Calculated properties

At the HSE06 level, Li8CuN3 (space group P6/mmm) shows a calculated band gap of 1.53 eV.

At the PET-MAD, in a cluster expansion on structures that the potential relaxed and DFT didn't level, MgPd2Sn (space group Fm-3m) (pair: Mg Sn) shows a disordering temperature by a learned potential's cluster expansion of 2150 K, a temperature of full disorder by a learned potential's cluster expansion of 2224 K, a share of antisites at 1000 K by a learned potential's cluster expansion of 0.1 % and an ordering energy by a learned potential's cluster expansion of 77 meV per atom.

According to r2SCAN, Na3AgO2 (space group Ibam) has a magnetic moment of 0.00 μB per atom.

At the r2SCAN level, Li2OsP2 (space group P4/mbm) (remark: the magnetic order is undecided) shows a magnetic moment of 0.04 μB per atom.

At the HSE06 level, WP2H (space group R-3m) shows a calculated least direct gap of 0.95 eV and a calculated band gap with spin-orbit coupling of 0.65 eV.

At the r2SCAN level, KPt3P4 (space group P6/mmm) shows a volume of 23.1 Å³ per atom.

According to r2SCAN, Sr2Pt (space group Pnma) has a width of the hyperbolic range of photon energy of 0.00 eV, a chroma C* of 33, a lightness L* of 79, a redness a* of -5, a yellowness b* of 32 and a least plasma energy over polarisations of 1.89 eV.

At the Boltzmann equation in r²SCAN level, Na2UO4 (space group Pbam) (temperature: 300) shows a mean lattice thermal conductivity at 300 K by the Boltzmann equation in r2SCAN of 4.12 W/(m K).